Computed values

HSE06+D3(BJ)-ATM predicts that ordered NbBr2.5Cl1.5 in Cm, monoclinic (remark: doubtful: it includes the strain energy of another functional's geometry) has an energy of mixing from NbCl4 and NbBr4 in the C2/m structure of 17.53 meV/atom.